DFT results

Compound, Case, Theory, Remark, "Energy change from the stoichiometric interface (relative to H2 at 0 K, uncorrected) [eV per H added]"
ferroelectric Pca2_1 HfO2(001) film sandwiched between W(110) electrodes under short-circuit conditions, "8 cation planes thick, bcc W strained to fit the film, abrupt single-domain model, polarization counted from cubic fluorite, with 1/2 H added for each outermost cation at its top interface, polarized toward the top interface", PBEsol on r²SCAN+rVV10 geometries, not checked against measurements; includes any change in the interface's reconstruction, -0.71
a shorted capacitor of polar (Pca21) Hf0.5Zr0.5O2 (001) between N-ended TiN(111) electrodes, "8 cation planes thick, ordered alloy, rock-salt TiN strained to fit the film, abrupt single-domain model, polarization counted from cubic fluorite, with 1/2 H added for each outermost cation at its top interface, polarized toward the top interface", r²SCAN+rVV10, not checked against measurements; an electrode reconstructed; an electrode reconstructed in the reference capacitor; includes any change in the interface's reconstruction, -0.49